PdPtTe$_{2}$O$_{6}$ (P$\bar{1}$)
functional: r²SCAN+rVV10
hole mass (harmonic mean over directions): 1.537 m_e
highest zone-centre vibration of the computed cell: 713.2 cm⁻¹
energy of mixing from PdTeO3 and PtTeO3 in the P21/m structure: -1.942 meV/atom

NbPtIn (F$\bar{4}$3m)
functional: GGA-PBEsol
hole mass (harmonic mean over directions): 0.176 m_e
shear modulus (Hill average): 65.90 GPa
Young's modulus (Hill average): 174.7 GPa
elastic constant C11: 242.7 GPa
elastic constant C12: 129.3 GPa

RbNaTa$_{2}$O$_{6}$ (Fm$\bar{3}$m)
functional: MGGAC
remark: doubtful
hole mass (harmonic mean over directions): 1.519 m_e

CsLi$_{2}$As (R$\bar{3}$m)
functional: GGA-PBEsol
hole mass (harmonic mean over directions): 0.350 m_e
shear modulus (Hill average): 13.58 GPa
Young's modulus (Hill average): 33.28 GPa
elastic constant C11: 64.89 GPa
elastic constant C12: 9.78 GPa

Mg$_{2}$Zn$_{4}$SSe$_{2}$Te$_{3}$ (Pm)
functional: r²SCAN
remark: doubtful
hole mass (harmonic mean over directions): 0.338 m_e

LuGa2N3 (Imm2)
functional: MVS
hole mass (harmonic mean over directions): 1.444 m_e

GaAl$_{3}$SbAs$_{3}$ (R3m)
functional: vdW-DF-cx
hole mass (harmonic mean over directions): 0.178 m_e

CaLaBiTe (R3m)
functional: r²SCAN
hole mass (harmonic mean over directions): 0.419 m_e

NaLiAu$_{2}$Pb$_{2}$Te$_{4}$ (P2)
functional: optB86b-vdW
hole mass (harmonic mean over directions): 0.480 m_e

SrAg$_{2}$S$_{2}$ (P$\bar{3}$m1)
functional: GGA-PBEsol
hole mass (harmonic mean over directions): 0.313 m_e
shear modulus (Hill average): 26.55 GPa
Young's modulus (Hill average): 70.23 GPa
elastic constant C11: 108.6 GPa
elastic constant C12: 47.61 GPa

FrNa$_{4}$Br$_{5}$ (Immm)
functional: HSE
remark: doubtful
hole mass (harmonic mean over directions): 0.866 m_e

In2SeS (R3m)
functional: rev-vdW-DF2
hole mass (harmonic mean over directions): 0.209 m_e
shear modulus (Hill average): 15.16 GPa
Young's modulus (Hill average): 38.25 GPa
elastic constant C11: 67.38 GPa
elastic constant C12: 21.37 GPa